Crystal  Case  Theory  Remark  E_ads (negative for stable adsorption) [eV]
SiH4 on F-functionalized α-cristobalite SiO2(101) (4.9 F per nm²)  0.61 intact molecules per nm²  ωB97M-V//r2SCAN+rVV10  not checked against measurements  -0.22